Simulation summary

We ran HSE06 on one added water molecule (whole or as two hydroxyls) in amorphous Ga2O3 (remark: a learned potential made the glass; not checked against measurements, and a related check on crystals missed) and found that its standard deviation over sites beside voids of the energy as two hydroxyls less that as the whole molecule is 0.33 eV.